DFT results

With DFT-PBEsol, we obtain for tetragonal Hf6FeNi (I4/mmm) a bulk modulus B of 132 GPa.

With hybrid DFT (HSE06), we obtain for rhombohedral cadmium metastannate (R3c) a bulk modulus B of 178 GPa. Experimentally, CdSnO3 (phase not stated) has a bulk modulus of 185 GPa.